Calculated properties

* CH2 adsorbed on Rh(111) precovered with 1.9 (EtCp) per nm², 1.57 nm² cell: rev-vdW-DF2 (remark: this method missed its lab check on clean surfaces; the clean surface's cell may differ in width) change in adsorption energy from the clean surface (positive if weaker) 0.18 eV